DFT results

| Crystal | Case | Method | Remark | Isotropic ⁶⁷Zn hyperfine coupling constant [MHz] | Principal ⁶⁷Zn hyperfine coupling constant of smallest magnitude [MHz] | ⁶⁷Zn hyperfine principal value (intermediate in magnitude) [MHz] | ⁶⁷Zn HFC tensor principal value of greatest magnitude [MHz] |
|---|---|---|---|---|---|---|---|
| low-density amorphous InGaZnO4 (5.53 g/cm³) | Zn atom (neighbours O at 1.88, 1.89 and 1.95 Å; H at 1.82 Å; nearest metal Ga at 3.09 Å; 1.82 Å from the defect) at interstitial H (charge 0; as H on metal; nearest metals Zn at 1.7 Å, Zn at 1.8 Å, Ga at 3.1 Å, Zn at 3.4 Å and Ga at 3.6 Å) | HSE06 on r2SCAN geometries | a learned potential made the glass; the structure isn't a minimum in HSE06; the isotropic part lacks core polarization; this form is never the stable one in HSE06 | -56.0 | -44.6 | -57.8 | -65.7 |
| amorphous GaZnO_x (Ga/Zn = 1/5) | Zn atom (neighbours O at 1.97, 1.98, 1.99 and 2.00 Å; nearest metal Zn at 2.74 Å; 4.61 Å from the defect) at an O vacancy (charge +1; the missing O was bonded to 1 Ga and 2 Zn; nearest metals Ga at 1.8 Å, Zn at 1.9 Å, Zn at 2.0 Å, Zn at 3.2 Å and Ga at 3.2 Å) | HSE06 on r2SCAN geometries | not checked against measurements; a learned potential made the glass; the isotropic part lacks core polarization; this form is never the stable one in HSE06 | 10.2 | 9.3 | 9.4 | 11.9 |